crystal & space group & method & crystallographic density D_x [g/cm3] & energy above the convex hull of competing phases [meV atom⁻¹] & cohesive energy (E_coh) [eV/atom] \\
\hline
actinium mononitride & P63mc, no. 186 & r2SCAN+rVV10 & 8.12 & 29 & 5.64 \\